Simulation summary

With r²SCAN, we obtain for Pb₂O₃ (P2₁/c) a separation between the self-trapped electron level and the bottom of the conduction band of 0.77 eV, a self-trapping energy EST for electrons of 0.02 eV and a self-trapping energy of a metal- or metalloid-centered electron polaron of 0.02 eV.